First-principles data

We ran r2SCAN on the (11-20) surface of Pb<sub>4</sub>S<sub>2</sub>SnTe<sub>3</sub> (R-3m) (8.8 Å thick film) and found that its electron affinity is 3.53 eV.

Experiment gives the (110) surface of Pt (Fm-3m) a work function of 5.84 eV (single crystal, (110) face, field emission). We ran PBEsol on the (110) surface of platinum (Fm-3m) (9.7 Å thick film) and found that its work function is 5.32 eV.

When the neutral point defect Si<sub>i</sub> in ordered Ge<sub>0.5</sub>Si<sub>0.5</sub>O<sub>2</sub> (P2<sub>1</sub>) (24-atom supercell) is calculated with HSE06@PBE, the calculated widest gap near the Fermi level is 2.865 eV and the calculated gap between filled and empty levels is 2.582 eV.

When the (110) surface of AlRu<sub>2</sub>Ta (P4/mmm) (6.5 Å thick film) is calculated with PET-OMAD-S (machine-learned potential), the surface energy is 2.62 J/m2.